Calculated properties

We ran r2SCAN on orthorhombic Sr₂SnN (Cmcm) and found that its spin polarisation of the current, negative for the minority spin is 0.0 %, its lowest plasma frequency of any direction is 0.43 eV, its highest plasma frequency in r2SCAN is 5.62 eV, its resistivity times mean free path is 32.6 10⁻¹⁶ Ω m², its resistivity times mean free path, along the best axis is 15.1 10⁻¹⁶ Ω m² and its root-mean-square Fermi velocity is 7.43 10⁵ m/s.

When hexagonal Rh₃InPb₂ (P6/mmm) is calculated with r2SCAN+rVV10, the spin polarisation of the current, negative for the minority spin is 0.0 %, the root-mean-square Fermi velocity is 5.34 10⁵ m/s, the lowest plasma frequency of any direction is 2.35 eV, the resistivity times mean free path is 16.8 10⁻¹⁶ Ω m², the resistivity times mean free path, along the best axis is 7.3 10⁻¹⁶ Ω m² and the resistivity times mean free path, along the worst axis is 46.6 10⁻¹⁶ Ω m².

We ran r2SCAN+rVV10 on Cd3In (Pm-3m) and found that its spin polarisation of the current, negative for the minority spin is 0.0 %, its root-mean-square Fermi velocity is 15.83 10⁵ m/s, its lowest plasma frequency of any direction is 9.67 eV, its resistivity times mean free path is 8.5 10⁻¹⁶ Ω m², its resistivity times mean free path, along the best axis is 8.5 10⁻¹⁶ Ω m² and its resistivity times mean free path, along the worst axis is 8.5 10⁻¹⁶ Ω m².

When rhombohedral Ca₂N (R-3m) is calculated with r2SCAN+rVV10, the spin polarisation of the current, negative for the minority spin is 0.0 %, the root-mean-square Fermi velocity is 5.20 10⁵ m/s, the lowest plasma frequency of any direction is 0.90 eV, the resistivity times mean free path is 32.2 10⁻¹⁶ Ω m², the resistivity times mean free path, along the best axis is 22.2 10⁻¹⁶ Ω m² and the resistivity times mean free path, along the worst axis is 310.6 10⁻¹⁶ Ω m².

We ran PBE on Y7Sc3Ge6 (P-62m) and found that its spin polarisation of the current, negative for the minority spin is 0.0 %.

We ran r2SCAN on ThIrGe (Pnma) and found that its spin polarisation of the current, negative for the minority spin is 0.0 %, its lowest plasma frequency of any direction is 2.30 eV, its highest plasma frequency of any direction is 3.71 eV, its resistivity times mean free path is 15.1 10⁻¹⁶ Ω m², its resistivity times mean free path, along the best axis is 11.3 10⁻¹⁶ Ω m² and its resistivity times mean free path, along the worst axis is 25.6 10⁻¹⁶ Ω m².

We ran r2SCAN on cubic LiAu₂Ga (Fm-3m) and found that its spin polarisation of the current, negative for the minority spin is 0.0 %, its lowest plasma frequency of any direction is 8.42 eV, its highest plasma frequency of any direction is 8.42 eV, its resistivity times mean free path is 9.0 10⁻¹⁶ Ω m², its resistivity times mean free path, along the best axis is 9.0 10⁻¹⁶ Ω m² and its resistivity times mean free path, along the worst axis is 9.0 10⁻¹⁶ Ω m².

When hexagonal Ac₃ZrSb₃Te₂ (P6₃/mcm) is calculated with r2SCAN+rVV10, the spin polarisation of the current, negative for the minority spin is 0.0 %, the root-mean-square Fermi velocity is 2.96 10⁵ m/s, the lowest plasma frequency of any direction is 0.77 eV, the resistivity times mean free path is 221.4 10⁻¹⁶ Ω m², the resistivity times mean free path, along the best axis is 205.0 10⁻¹⁶ Ω m² and the resistivity times mean free path, along the worst axis is 263.6 10⁻¹⁶ Ω m².

When Zr₂SnC MAX phase is calculated with r2SCAN, the spin polarisation of the current, negative for the minority spin is 0.0 %.

When tetragonal Lu₂CdIn₄Sn (I4/mmm) is calculated with r2SCAN+rVV10, the spin polarisation of the current, negative for the minority spin is 0.0 %.

We ran r2SCAN on ThPdIn (P-62m) and found that its spin polarisation of the current, negative for the minority spin is 0.0 %, its lowest plasma frequency of any direction is 2.34 eV, its highest plasma frequency of any direction is 3.46 eV, its resistivity times mean free path is 26.0 10⁻¹⁶ Ω m², its resistivity times mean free path, along the best axis is 16.8 10⁻¹⁶ Ω m² and its resistivity times mean free path, along the worst axis is 35.9 10⁻¹⁶ Ω m².

We ran r2SCAN+rVV10 on orthorhombic PrRh₂IrB₂ (Cmmm) and found that its spin polarisation of the current, negative for the minority spin is 0.0 %, its root-mean-square Fermi velocity is 4.92 10⁵ m/s, its lowest plasma frequency of any direction is 3.26 eV, its resistivity times mean free path is 11.9 10⁻¹⁶ Ω m², its resistivity times mean free path, along the best axis is 6.0 10⁻¹⁶ Ω m² and its resistivity times mean free path, along the worst axis is 23.8 10⁻¹⁶ Ω m².

When monoclinic Pd₃Bi₂S₂ (C2/m) is calculated with r2SCAN+rVV10, the spin polarisation of the current, negative for the minority spin is 0.0 %, the root-mean-square Fermi velocity is 6.05 10⁵ m/s, the lowest plasma frequency of any direction is 2.88 eV, the resistivity times mean free path is 24.9 10⁻¹⁶ Ω m², the resistivity times mean free path, along the best axis is 19.1 10⁻¹⁶ Ω m² and the resistivity times mean free path, along the worst axis is 37.6 10⁻¹⁶ Ω m².

When tetragonal Ir₄PtBe₇ (P4/mmm) is calculated with r2SCAN+rVV10, the spin polarisation of the current, negative for the minority spin is 0.0 %, the root-mean-square Fermi velocity is 8.11 10⁵ m/s, the lowest plasma frequency of any direction is 3.05 eV, the resistivity times mean free path is 10.1 10⁻¹⁶ Ω m², the resistivity times mean free path, along the best axis is 7.3 10⁻¹⁶ Ω m² and the resistivity times mean free path, along the worst axis is 43.8 10⁻¹⁶ Ω m².

When triclinic Y₄Ir₄B₇ (P1) is calculated with r2SCAN, the spin polarisation of the current, negative for the minority spin is 0.0 %, the lowest plasma frequency of any direction is 1.68 eV, the highest plasma frequency of any direction is 2.02 eV, the resistivity times mean free path is 37.2 10⁻¹⁶ Ω m², the resistivity times mean free path, along the best axis is 33.1 10⁻¹⁶ Ω m² and the resistivity times mean free path, along the worst axis is 45.1 10⁻¹⁶ Ω m².

We ran r2SCAN+rVV10 on tetragonal Ca₃LaPd₄N₄ (P4/mmm) and found that its spin polarisation of the current, negative for the minority spin is 0.0 %, its root-mean-square Fermi velocity is 4.07 10⁵ m/s, its lowest plasma frequency of any direction is 1.53 eV, its resistivity times mean free path is 14.9 10⁻¹⁶ Ω m², its resistivity times mean free path, along the best axis is 5.7 10⁻¹⁶ Ω m² and its resistivity times mean free path, along the worst axis is 81.4 10⁻¹⁶ Ω m².